low-density amorphous InGaZnO4 (4.75 g/cm³), 7 O atoms (those within 4 Å of the defect) at interstitial H (charge -1; as H on metal; nearest metals Ga at 1.6 Å, In at 2.2 Å, Zn at 3.5 Å, Zn at 3.8 Å and In at 4.0 Å); DFT (r2SCAN) (remark: not checked against measurements; a learned potential made the glass; usually not the lowest form at this charge; without the cell's charged background, about 0.2 eV higher per unit of positive charge); initial-state ⟨E_B(defect) − E_B(no defect)⟩ for the O 1s level of the same atoms: -0.11 eV